Calculated properties

With r2SCAN+rVV10, we obtain for a Ge2 Mg1 O6 Sn1(001) slab (space group C2/c) (8.0 Å thick film) a valence band maximum below the vacuum level of 6.5 eV.

Calculations on an Al1 Cd1 S1 Sb1(11-20) slab (space group R3m) (4.3 Å thick film) with HISS yield a valence band maximum below the vacuum level of 6.1 eV.